Computed values

* singly coordinated O bonded to one Si near the a-SiO$_2$/monolayer MoS$_2$ interface, 1.6 Å into the amorphous SiO2 from interface 1, total charge 0, reaction: O-H + H′2 → O-H′ + HH′: HSE06+D3(BJ) + transition-state theory with a kT/h prefactor (remark: one path at one site in one model; this method missed its lab check) base-10 logarithm of the zero-point-corrected forward rate in s⁻¹ at 125 °C -13.8, base-10 logarithm of the zero-point-corrected forward rate in s⁻¹ at 400 °C -2.6, log10(k$_{reverse}$ [s⁻¹]) at 125 °C, incl. ZPE -13.8, log10(k$_{reverse}$ [s⁻¹]) at 400 °C, incl. ZPE -2.7
* bare hexagonal La$_2$O$_3$(0001) surface, surface O atom (bonded to 4 La; 0.9 Å below the adsorbate-free surface's top heavy atom) beside reacted HCl (split into Cl (on La) and H (on O)), coverage 0.83 per nm²: r2SCAN ΔSCF on r2SCAN+rVV10 geometries (remark: its lab check passed, but had no case like this; the substrate's O line converged slowly; other products may be lower; a little less sure, as it converged slowly) oxygen 1s core-electron binding energy shift (ΔCEBE) from the same level in the substrate -0.13 eV, final-state contribution to the O 1s core-level shift relative to the substrate peak 0.14 eV
* Ga-doped wurtzite CdS (P6₃mc) with 6.25% of the Cd sites replaced by Ga (1.2×10²¹ cm⁻³), periodic array of neutral dopants, at the undoped r2SCAN+rVV10 lattice, no spin-orbit coupling: HSE06 on r2SCAN geometries (remark: not checked against measurements) dopant-induced shift of the lowest CBM sublevel -0.405 eV, fraction of conduction-band-edge spectral weight in the lowest of the split levels 83 %, ΔE$_C$ on doping, 2nd-lowest sublevel of the split edge 0.790 eV, spectral weight of the second-lowest level formed by splitting of the conduction band edge E$_c$ 14 %
* S substituting for Sc at the coincidence interface of Al3Sc(111) with N-terminated wurtzite AlN(000-1), most stable site, one solute atom per 1.16 nm², matched at 4:13 surface cells, rotated by 13.9°, AlN strained by 3.2% and 3.2%: DFT-r2SCAN (remark: an idealized interface, with no sites tried inside the AlN) closest S-Al separation at the solute atom 2.25 Å, closest S-Sc separation at the solute atom 2.49 Å, closest S-N separation at the solute atom 2.96 Å, Bader charge of the S solute -1.58 e, Voronoi atomic volume of segregated S 20.2 Å^3
* amorphous In-Ga-Zn-O (In:Ga:Zn = 3:1:2), O atom (bonded to 1 In, 1 Ga and 1 Zn; 3.78 Å from the defect) at an O vacancy (charge 0; the missing O was bonded to 3 In; nearest metals In at 1.9 Å, In at 1.9 Å, In at 2.3 Å, Zn at 3.5 Å and Zn at 3.5 Å): LAK on r2SCAN geometries (remark: such values missed their lab check; a learned potential made the glass) electric quadrupole coupling constant C_Q of the O-17 nucleus 3.61 MHz
* a-GaZnO (Ga:Zn = 1:1), O atom (neighbours Ga at 1.84 Å (which has 4 O), Zn at 1.99 Å (5 O), Zn at 2.05 Å (4 O), Zn at 2.11 Å (4 O)), defect-free, quenched sample 7, 1 eV broadening, energy scale calibrated to ZnO's measured peak: r2SCAN with half a core hole (remark: not checked against measurements; a learned potential made the glass) O K-edge XANES peak height (absolute cross section, peak 1 of 2) 1.24 Mb, maximum cross-section σ$_{max}$ of O K-edge absorption peak 2 of 2 0.87 Mb
* ZB GaN containing 4.17% beryllium and 4.17% tin (cation basis), stress-free, one quasi-random Ga44Be2Sn2N48 cell: HSE06 on r2SCAN+rVV10 geometries (remark: this method missed its lab check) calculated energy gap (counting any defect levels) 2.77 eV
* wurtzite ZnO [P63mc], Rh on Zn's site, charge +2, spin 1/2, about Cs symmetry, nucleus: Zn with 4 O at 1.94 to 2.00 Å, 3.4 Å from the atom with the most spin, mean of 2 alike: DFT-HSE06 quadrupole coupling constant of ⁶⁷Zn 17.9 MHz, asymmetry of the EFG tensor 0.14, Voronoi spin population of the atom 0.010 electrons, s-orbital spin population in the atom's PAW sphere 0.001 electrons, net p-electron spin within the atom's projector augmented-wave sphere 0.004 electrons, integrated d spin density inside the atomic PAW sphere 0.005 electrons
* AlN(10-10), with one OH on each top Al and one H on each top N, surface O atom (bonded to Al, and to B of the adsorbate; 0.1 Å below the adsorbate-free surface's top heavy atom) beside intact adsorbed BCl3, coverage 1.08 per nm²: r2SCAN ΔSCF on r2SCAN+rVV10 geometries (remark: its lab check passed, but had no case like this; the surface is metastable, as it has a lower form; a bond of the surface opens) O 1s binding energy (referenced to the vacuum level of the adsorbate-free surface, calibrated to one measured line) 535.50 eV
* the gas-phase dissociative ionization e⁻ + CrO2(OH)(OtBu) → CrO(OH)(OtBu) + O⁺ + 2 e⁻: r2SCAN-D4//ωB97X-D3(BJ) (remark: not checked against measurements; the double hybrid and the other functionals disagree) thermochemical threshold E$_{th}$(0 K) 18.92 eV
* the reaction SiH3Cl* → SiH2Cl* + H* on Ru/Si-terminated CsCl-type RuSi(110) precovered with 2.1 tmm per nm², 0.97 nm² cell, tmm: trimethylenemethane: harmonic transition-state theory on RPBE//rev-vdW-DF2 log10 of the reverse reaction rate per site in s⁻¹ at unit coverages and 300 °C 9.0, log10 γ (reaction probability per gas-phase collision with the surface, no blocking by the layer, 300 °C) 0.0
* NiGe [Pnma], MnP-type structure, axes b < a < c, in tension along [100], other stresses relaxed: RPBE true stress at 27.5% tensile strain 10.3 GPa
* bare (10-10) surface of GaN, band of the antisymmetric Ga-N stretch of N bonded to three Ga and Hf (mixed with the symmetric Hf-N stretch of N bonded to three Ga and Hf; the highest in wavenumber of 3 such; one mode per cell) at the reacting site after the step HfCl4 → HfCl3* + Cl*, 1.0 nm² cell: DFT-PBEsol (remark: not checked against measurements; the product may have lower forms; rough, from few k-points) IR band intensity per simulation cell (sum over both field directions parallel to the surface) 350 km/mol
* amorphous Nb2O5, reaction Nb-O + CH3OH → Nb-OCH3 + H-O of one molecule with one Nb-O bond, at one 2.15 Å bond picked as typical, with the attacked Nb bonded to 6 O, and the leaving O to 3 Nb at angles of 118° and 131° to the bond: r2SCAN on r2SCAN+rVV10 geometries (remark: the same calculation in r2SCAN+rVV10 missed its lab check on reaction energies; a learned potential made the glass; other bonds change too; the search is unsure in glasses with a metal; the attacked bond doesn't fully break) reaction energy relative to the gas-phase molecule and the pristine glass (negative = exothermic) 1.22 eV
* oxygen vacancy near the a-La$_2$O$_3$/a-SiO$_2$ interface, 1.2 Å into the amorphous SiO2 from interface 1, total charge 0, reaction: Si-Si + H2 → Si-H + H-Si: DFT-HSE06 (remark: one path at one site in one model; may include a change elsewhere in the stack; not checked against measurements) energy of the initial state with respect to the neutral site plus free H$_2$ 0.11 eV, E$_{TS}$ − E(site⁰) − E(H$_2$, gas) 2.30 eV, relative energy of the final state (zero: separated neutral site and H$_2$ gas molecule) -0.36 eV
* a-InGaO (In:Ga = 3:1), In atom (bonded to 5 O; 2.98 Å from the defect) at interstitial H (charge +1; as a hydroxyl; nearest metals Ga at 2.2 Å, In at 2.6 Å, In at 3.0 Å, Ga at 3.1 Å and In at 3.2 Å): DFT-r2SCAN (remark: not checked against measurements; a learned potential made the glass; without the cell's charged background, about 0.2 eV higher per unit of positive charge; with the core hole its sign may differ) initial-state chemical shift of the In 1s binding energy from its mean in the defect-free film 0.54 eV, initial-state chemical shift of the In 1s XPS binding energy from the same atom's defect-free value 0.18 eV
* SiI$_2$OH* dissociating to SiI$_2$* + OH* on Mo/Si-terminated tetragonal MoSi$_2$ (110): rev-vdW-DF2 (remark: not checked against measurements) surface reaction energy ΔE, each adsorbate in its own cell 0.53 eV
* a Si dangling bond (backed by three Si) with added S near the interface of HfO2 on Si(001), 0.6 Å into the Si from interface 1, the upper (001) face of Si against HfO2: DFT-HSE06 (remark: one site in one model; a nearby site is lower; a lower state of another sort isn't counted; the site was built around H, so may be tight; a lower structure may be missing; the passivant also bonds to other atoms; the defect moves or rebonds away from this site; not checked against measurements) sulfur binding energy referenced to the free atom for a Fermi level at the silicon valence band edge (positive when bound) 3.84 eV
* wurtzite AlN with Zn on 16.7% of the cation sites and Si on 16.7% of the cation sites, (0001) film at -1% biaxial strain, one quasi-random Al32Zn8Si8N48 cell, uniform polarization reversal through the layered hexagonal structure: HSE06 on r2SCAN+rVV10 geometries calculated energy gap (at the transition state) 3.95 eV
* Ru2Al3 [I4/mmm], P migration by the interstitial mechanism: DFT-r2SCAN (remark: not checked against measurements) migration barrier for 3D diffusion without ZPE correction 2.41 eV, zero-point-corrected energy barrier to three-dimensional migration 2.39 eV
* bare Ru(0001), band of the symmetric Ru-Al stretch of Al bonded to C, O and three Ru (mixed with the skeletal bend at Al bonded to C, O and three Ru; motion of the slab's own bonds; one mode per cell) at the reacting site after the step AlMe2(OiPr) → AlMe(OiPr)* + Me*, 1.0 nm² cell: rev-vdW-DF2 (remark: not checked against measurements; the product may have lower forms) IR band intensity per simulation cell (electric field along the surface normal) 5.3 km/mol
* Pt_4 on hydroxylated monoclinic HfO$_2$(-111), terminal OH density 2.3 nm⁻², bridging OH density 2.3 nm⁻², lowest heaped or upright form: r2SCAN+rVV10 min. d(Pt–Pt), intracluster 2.45 Å, shortest interatomic distance to O in the surface 2.06 Å, Bader charge transfer from the cluster to the support (positive when the cluster loses electrons) -0.27 e, m$_s$ of the cluster (Hirshfeld, net) 0.0 μB, cluster–support adhesion energy, E$_{adh}$ (gas-phase cluster fixed in the adsorbed geometry as reference, positive for binding) 7.08 eV
* hexagonal tantalum disilicide [P6$_2$22], rhodium at the silicon position (Rh$_{Si}$): PBEsol on r2SCAN geometries (remark: not checked against measurements) heat of solution of rhodium (references: bulk Rh and bulk Si) 0.82 eV
* pristine anatase TiO$_2$(101), C atom (bonded to H and 2 C, and to Ti of the surface) of intact adsorbed pyrrole, coverage 0.86 per nm²: PBEsol ΔSCF on r2SCAN+rVV10 geometries (remark: not checked against measurements) core-level C 1s binding-energy shift (relative to C bonded to H and 2 C in gaseous pyrrole) -0.41 eV
* bare monoclinic-phase ZrO$_2$ (-111) substrate, N atom (in C2H6N; bonded to 2 C, and to Zr of the surface; N-C 1.44 to 1.45 Å, N-surface Zr 2.09 Å) of the adsorbed product of the step Hf(NMe2)3* → Hf(NMe2)2* + NMe2* (earlier: Hf(NMe2)4 dissociates at its bond to NMe2), coverage 0.75 per nm²: PBEsol ΔSCF on r2SCAN+rVV10 geometries (remark: its lab check passed, but had no case like this; the product may have lower forms) N 1s binding energy (referenced to the vacuum level of the adsorbate-free surface, calibrated to one measured line) 402.29 eV
* reaction Ti(N(CH3)2)4* → Ti(CH3NCH2)(N(CH3)2)3* + H* on Si/Ti-terminated C54-TiSi2(131) (axes a < b < c): harmonic transition-state theory on RPBE//rev-vdW-DF2 log10 of the reverse reaction rate per site in s⁻¹ at unit coverages and 300 °C 1.8, log10 of the reactive sticking probability at 300 °C -21.4
* c-boron nitride, complex of beryllium at the boron position and silicon at the boron position (Be$_{B}$–Si$_{B}$), charge 0, Cs symmetry: DFT-r2SCAN ⟨d(Si–N)⟩ over 4 N neighbors of the defect Si 1.677 Å, ⟨d(Be–N)⟩ over 4 N neighbors of the defect Be 1.645 Å, total spin magnetic moment 0 μB
* polar o-phase HfO$_2$ (Pca21, No. 29) with anion-site fractions of 3.12% N and 3.12% F, stress-free, Hf32O60N2F2 cell, uniform polarization reversal through the tetragonal structure: DFT-PBEsol (remark: not checked against measurements; the tetragonal structure is distorted) polarization switching barrier 81.5 meV per formula unit, total energy change on polarization reversal with the dopant configuration frozen -0.1 meV per formula unit, P$_s$ = ΔP/2 along the c axis 51.5 μC cm⁻²
* tetragonal ordered In$_{0.5}$Al$_{0.5}$P [P-4m2], arsenic at the indium position (As$_{In}$): r2SCAN with HSE06 band edges (remark: such peaks were too low in GaN) vertical emission energy for radiative electron capture by the +1 state 0.99 eV
* θ-CuAl$_2$ (112)[1-10] STGB containing Mg substituted for Cu, 1.21 solute atoms per nm²: PBEsol + Landauer transport (remark: the same calculation in r2SCAN missed its lab check on pure metals' clean boundaries; may include another fault beside the boundary; a lower structure may exist; may not be converged) additional specific resistance due to the solute 0.005 fΩ m², resistance-area product 0.521 fΩ m², mean probability of electron backscattering at the interface 34.9 %, ballistic Landauer conductance per unit area 0.6696 ×10¹⁵ S/m²
* a-InGaZnO$_4$ (cooling rate 3 K/ps), Zn atom (bonded to 4 O; 2.49 Å from the defect) at interstitial H (charge +1; as a hydroxyl; nearest metals Ga at 2.4 Å, Zn at 2.5 Å, In at 2.6 Å, In at 3.1 Å and Zn at 3.1 Å): HSE06 on r2SCAN geometries (remark: such values missed their lab check; a learned potential made the glass) nuclear quadrupole coupling constant C_Q of ⁶⁷Zn -33.8 MHz
* short-circuited Mo(110)/Hf$_{0.5}$Zr$_{0.5}$O$_2$(001)/Mo(110) capacitor with a polar Pca2_1 film, 8 cation planes thick, ordered alloy, bcc Mo strained to fit the film, abrupt single-domain model, polarization counted from cubic fluorite, with Ta in place of the metal of the electrode's first plane at its top interface, polarized toward the top interface, planes counted from the interface that the polarization points away from: r2SCAN+rVV10 (remark: not checked against measurements) local density of states at the Fermi energy in cation plane 1 0.091 per eV per cation, local density of states at the Fermi energy in cation plane 2 0.0053 per eV per cation, local density of states at the Fermi energy in cation plane 3 0.00030 per eV per cation, local density of states at the Fermi energy in cation plane 4 2.9e-05 per eV per cation, local density of states at the Fermi energy in cation plane 5 0.00010 per eV per cation, local density of states at the Fermi energy in cation plane 6 0.0012 per eV per cation